Relaxed structures from a DFT study of Al on La's site next to a vacancy of O in La2O3 (P-3m1); at a 6-fold site of O

They can include metastable forms, forms that only their symmetry keeps from distorting, and reference structures, such as a clean host or a free molecule. Many lattices were held, and may come from another functional. Learned potentials proposed many of the starting structures, and made any amorphous part.

A supercell with the defect (1 Al, 27 La and 41 O atoms, charge +1, net moment 1 μB), relaxed in r2SCAN:
69
Lattice="9.8381 -3.408 0 1.9676 -10.224 -6.127 -1.9676 10.224 -6.127" pbc="T T T"
O 9.844 -3.475 -12.165
La 5.891 -1.129 -10.79
La 7.913 -4.559 -10.732
La 1.95 -1.165 -10.729
La -0.007 2.209 -10.719
O 5.904 1.166 -10.163
O 9.807 -5.793 -10.011
O 3.954 -2.309 -10.031
O 7.83 -2.326 -10.038
O 1.988 1.105 -9.994
O 3.918 -4.605 -8.27
O 5.89 -1.103 -8.304
O -0.014 2.27 -8.263
O 3.925 2.308 -8.276
O 7.907 2.27 -8.332
O 6.329 -8.125 -8.182
O 7.882 -4.604 -8.223
O 1.91 -1.185 -8.206
O 9.407 -8.183 -8.123
La 9.832 -5.793 -7.658
La 5.868 -5.726 -7.681
La 3.936 -2.3 -7.654
La 5.912 1.162 -7.719
La 0.06 4.562 -7.67
La 3.97 4.611 -7.696
La 1.883 -5.731 -7.615
La 7.852 -2.274 -7.647
La 1.956 1.123 -7.625
O 4.058 -6.933 -6.208
O 1.907 -3.524 -6.184
O 5.926 3.492 -6.192
O 3.93 7.003 -6.221
O 5.891 -3.359 -6.137
O 3.926 0.04 -6.141
O 7.859 0.045 -6.133
O 1.947 3.468 -6.094
O -0.011 6.811 -6.113
O 5.586 -10.4 -6.011
O 10.133 -10.399 -5.98
O -0.011 0.104 -5.996
La 3.916 2.322 -4.767
La 7.893 2.274 -4.774
La 5.875 -1.073 -4.74
La 5.835 -8.015 -4.621
La 9.931 -8.04 -4.64
La 3.987 -4.508 -4.623
La 7.885 -4.4 -4.591
La 1.942 -1.095 -4.649
La 0.006 2.294 -4.605
La 1.927 5.685 -4.607
O 9.799 -5.704 -4.054
O 5.894 1.212 -4.116
O 2.064 -5.684 -3.951
O 5.948 -5.685 -4.01
O 3.969 -2.217 -3.987
O 3.92 4.534 -3.964
O 7.785 -2.142 -3.917
O 2.055 1.203 -3.947
O -0.072 4.599 -3.899
O 1.942 -1.124 -2.258
Al 5.891 1.182 -2.306
O 3.985 -4.463 -2.189
O 7.883 -4.429 -2.19
O 0.047 2.24 -2.181
O 5.868 -0.608 -2.108
La 9.821 -5.645 -1.581
La 3.965 -2.14 -1.529
La 7.824 -2.115 -1.496
La 2.083 1.126 -1.511

A supercell with the defect (1 Al, 27 La and 41 O atoms, charge +1, net moment 1 μB), relaxed in HSE06:
69
Lattice="9.8381 -3.408 0 1.9676 -10.224 -6.127 -1.9676 10.224 -6.127" pbc="T T T"
O 9.838 -3.493 -12.118
La 5.883 -1.142 -10.768
La 7.933 -4.565 -10.72
La 1.95 -1.16 -10.728
La -0.018 2.195 -10.707
O 5.907 1.161 -10.156
O 9.813 -5.801 -10.015
O 3.949 -2.314 -10.022
O 7.823 -2.328 -10.027
O 1.991 1.107 -9.987
O 3.909 -4.608 -8.269
O 5.882 -1.107 -8.294
O -0.018 2.259 -8.264
O 3.926 2.312 -8.264
O 7.91 2.268 -8.327
O 9.407 -8.188 -8.168
O 6.325 -8.115 -8.234
O 7.89 -4.608 -8.223
O 1.905 -1.187 -8.208
La 9.834 -5.81 -7.677
La 5.865 -5.72 -7.699
La 3.927 -2.302 -7.66
La 5.915 1.158 -7.724
La 0.065 4.552 -7.675
La 3.978 4.616 -7.701
La 1.869 -5.733 -7.622
La 7.847 -2.276 -7.649
La 1.957 1.116 -7.632
O 3.925 7.079 -6.255
O 4.124 -6.955 -6.217
O 1.86 -3.553 -6.204
O 5.931 3.516 -6.2
O 5.885 -3.36 -6.133
O 3.903 0.037 -6.142
O 7.851 0.045 -6.142
O 1.931 3.468 -6.087
O -0.011 6.792 -6.101
O 5.572 -10.413 -6.02
O 10.153 -10.411 -5.989
O -0.012 0.116 -5.964
La 3.905 2.33 -4.768
La 7.897 2.268 -4.78
La 5.865 -1.075 -4.739
La 5.834 -8.006 -4.596
La 9.938 -8.039 -4.615
La 3.996 -4.508 -4.601
La 7.89 -4.393 -4.574
La 1.934 -1.08 -4.629
La 0.005 2.287 -4.59
La 1.905 5.681 -4.592
O 5.886 1.216 -4.157
O 5.951 -5.677 -3.987
O 9.797 -5.704 -4.038
O 3.956 -2.224 -3.993
O 3.914 4.549 -3.98
O 2.073 -5.692 -3.948
O 7.776 -2.139 -3.917
O 2.057 1.207 -3.941
O -0.078 4.595 -3.895
O 1.935 -1.118 -2.253
Al 5.886 1.188 -2.347
O 3.988 -4.467 -2.186
O 7.886 -4.42 -2.185
O 5.857 -0.601 -2.155
O 0.051 2.235 -2.176
La 9.816 -5.644 -1.583
La 3.965 -2.135 -1.535
La 7.81 -2.099 -1.505
La 2.099 1.134 -1.517

A supercell with the defect (1 Al, 27 La and 41 O atoms, charge +1, net moment 1 μB), relaxed in PBEsol:
69
Lattice="9.8381 -3.408 0 1.9676 -10.224 -6.127 -1.9676 10.224 -6.127" pbc="T T T"
O 9.834 -3.491 -12.096
La 5.883 -1.14 -10.758
La 7.936 -4.563 -10.721
La 1.947 -1.159 -10.732
La -0.021 2.189 -10.707
O 5.909 1.161 -10.135
O 9.813 -5.799 -10.018
O 3.95 -2.307 -10.019
O 7.82 -2.324 -10.019
O 1.988 1.107 -9.979
O 6.307 -8.105 -8.27
O 3.907 -4.604 -8.279
O 5.881 -1.109 -8.285
O -0.019 2.252 -8.263
O 3.925 2.309 -8.258
O 7.917 2.265 -8.32
O 9.422 -8.185 -8.206
O 7.89 -4.612 -8.223
O 1.902 -1.19 -8.215
La 9.84 -5.818 -7.684
La 5.856 -5.721 -7.707
La 3.922 -2.302 -7.655
La 5.919 1.16 -7.713
La 0.071 4.543 -7.668
La 3.986 4.615 -7.696
La 1.87 -5.731 -7.624
La 7.847 -2.278 -7.643
La 1.958 1.112 -7.625
O 3.926 7.1 -6.262
O 4.136 -6.956 -6.222
O 1.856 -3.564 -6.212
O 5.934 3.53 -6.216
O 5.878 -3.361 -6.125
O 3.886 0.024 -6.141
O 7.864 0.039 -6.144
O 1.928 3.464 -6.083
O -0.005 6.791 -6.09
O 5.57 -10.398 -6.019
O 10.155 -10.4 -5.985
O -0.012 0.116 -5.95
La 5.858 -1.082 -4.75
La 3.896 2.334 -4.772
La 7.904 2.266 -4.784
La 5.83 -8.01 -4.586
La 9.948 -8.045 -4.605
La 4.003 -4.511 -4.597
La 7.894 -4.388 -4.573
La 1.93 -1.077 -4.628
La 0.002 2.287 -4.595
La 1.901 5.685 -4.598
O 5.882 1.213 -4.19
O 5.957 -5.679 -3.978
O 9.794 -5.709 -4.03
O 3.951 -2.227 -3.988
O 3.913 4.556 -3.985
O 2.079 -5.698 -3.938
O 7.773 -2.139 -3.918
O 2.051 1.205 -3.941
O -0.072 4.591 -3.898
Al 5.882 1.19 -2.366
O 3.993 -4.468 -2.184
O 7.889 -4.411 -2.188
O 1.933 -1.115 -2.25
O 5.852 -0.612 -2.173
O 0.047 2.236 -2.176
La 9.813 -5.647 -1.58
La 3.965 -2.136 -1.534
La 7.8 -2.092 -1.508
La 2.099 1.14 -1.519

A supercell with the defect (1 Al, 27 La and 41 O atoms, charge +1, net moment 1 μB), relaxed in RPBE:
69
Lattice="9.8381 -3.408 0 1.9676 -10.224 -6.127 -1.9676 10.224 -6.127" pbc="T T T"
O 9.83 -3.51 -12.16
La 5.893 -1.14 -10.811
La 7.923 -4.572 -10.724
La 1.947 -1.173 -10.726
La -0.013 2.207 -10.723
O 9.811 -5.815 -9.986
O 3.951 -2.326 -10.044
O 7.827 -2.344 -10.035
O 1.99 1.106 -10.014
O 7.898 2.274 -8.371
O 3.929 -4.609 -8.269
O 5.89 -1.095 -8.335
O -0.016 2.278 -8.263
O 3.926 2.321 -8.309
O 7.894 -4.601 -8.187
O 1.922 -1.171 -8.193
O 6.333 -8.12 -8.052
O 9.415 -8.176 -7.957
La 5.908 1.166 -7.753
La 5.88 -5.729 -7.659
La 3.946 -2.305 -7.661
La 0.049 4.574 -7.694
La 3.965 4.616 -7.717
La 9.84 -5.792 -7.632
La 1.91 -5.745 -7.603
La 7.842 -2.265 -7.65
La 1.962 1.137 -7.641
O 4.022 -6.926 -6.22
O 1.96 -3.507 -6.174
O 5.928 3.478 -6.194
O 3.931 6.967 -6.225
O 5.889 -3.322 -6.148
O 3.966 0.084 -6.134
O 7.828 0.075 -6.141
O 1.963 3.473 -6.096
O -0.032 6.793 -6.13
O 5.574 -10.435 -6.026
O 10.121 -10.44 -5.977
O 0.012 0.133 -5.982
La 3.937 2.321 -4.775
La 7.901 2.271 -4.797
La 5.837 -8.002 -4.658
La 9.915 -8.039 -4.69
La 1.947 -1.087 -4.656
La 5.88 -1.043 -4.723
La 3.974 -4.487 -4.636
La 7.883 -4.393 -4.616
La 0.021 2.288 -4.601
La 1.939 5.667 -4.604
O 7.863 -9.058 -4.092
O 5.945 -5.678 -4.055
O 9.796 -5.705 -4.104
O 2.053 -5.68 -3.976
O 3.978 -2.196 -3.982
O 5.913 1.243 -4.038
O 7.787 -2.131 -3.925
O 2.081 1.213 -3.933
O 3.934 4.52 -3.943
O -0.079 4.597 -3.885
O 1.929 -1.131 -2.27
O 3.977 -4.465 -2.206
O 7.881 -4.439 -2.215
Al 5.903 1.187 -2.212
O 0.049 2.225 -2.179
O 5.875 -0.624 -2.053
La 9.815 -5.65 -1.603
La 3.959 -2.143 -1.527
La 7.825 -2.128 -1.497
La 2.084 1.119 -1.504
